[r2SCAN] KGeNbO5 (C2/c): Ge NQCC (absolute value) = 8.55 MHz, frequency of the uppermost Ge NQR line = 1.35 MHz, Nb-site V_zz = -10.9 ×10²¹ V/m², EFG asymmetry (Nb) = 0.96, Nb NQCC (absolute value) = 84.2 MHz, frequency of the uppermost Nb NQR line = 12.9 MHz
[r2SCAN+rVV10 shifted to the HSE06 gap] C16H10Fe4O12S4 (P-1): long-wavelength refractive index = 1.95, electronic dielectric constant = 3.81, refractive index at a wavelength of 589 nm = 2.04, long-wavelength Δn = 0.081, birefringence Δn at 589 nm = 0.159, Abbe coefficient = 12
[HSE06] C24H38N4NiO4P2S4 (P-1): calculated E_g (direct) = 1.96 eV
[r2SCAN] CaAlSi2 (P-3m1): number of electrons in occupied 3p states per Al atom = 2.0, aluminum 3p band centre (filled states only, Fermi level at zero) = -4.65 eV, number of electrons in occupied 3p states per Si atom = 3.4, silicon 3p band centre (filled states only, Fermi level at zero) = -3.12 eV
[r2SCAN] ZnAlAsS (R3m): Bader partial charge averaged over Zn sites = 0.87 e, Bader partial charge averaged over Al sites = 2.17 e, Bader partial charge averaged over As sites = -1.83 e, Bader partial charge averaged over S sites = -1.20 e
[r2SCAN] BaRh4O8 (R-3m): current spin polarization = 4 %
[r2SCAN] YRhSn (Pnma): average Bader volume of Y = 16.0 Å3, average Bader volume of Rh = 24.1 Å3, average Bader volume of Sn = 24.2 Å3
[HSE06] CuRuF6 (P-1): calculated electronic band gap = 2.52 eV